Task: estimate the r2SCAN result for La4Si2O7Se3 [No. 141].
Answer: average La Bader charge 2.07 e, average Si Bader charge 3.31 e, average O Bader charge -1.60 e and average Se Bader charge -1.23 e

Q: What does r2SCAN give for Hf2ON2 [No. 1]?
A: The average Hf Bader charge is 2.51 e, the average O Bader charge is -1.42 e and the average N Bader charge is -1.80 e.

Task: estimate the r2SCAN result for Ba2PdGaAl6 [No. 166].
Answer: average Ba Bader charge 1.18 e, average Pd Bader charge -3.65 e, average Ga Bader charge -1.12 e and average Al Bader charge 0.40 e

Task: estimate the r²SCAN+rVV10 result for C28H8F10S4 [No. 2].
Answer: average C Bader charge 0.18 e, average H Bader charge 0.09 e, average S Bader charge 0.26 e and average F Bader charge -0.67 e

Q: What does r2SCAN give for LaYSc6 [P-6m2]?
A: The average La Bader charge is 0.03 e.

Q: What does r2SCAN give for Sc2MoAg [No. 123]?
A: The average Sc Bader charge is 1.37 e, the average Mo Bader charge is -1.53 e and the average Ag Bader charge is -1.22 e.

Task: estimate the r2SCAN result for YbNiCu4 [F-43m].
Answer: average Yb Bader charge 1.38 e, average Ni Bader charge -0.31 e and average Cu Bader charge -0.27 e

Q: What does r2SCAN give for Zr6AlSn2 [P-62m]?
A: The average Zr Bader charge is 0.93 e, the average Al Bader charge is -1.86 e and the average Sn Bader charge is -1.85 e.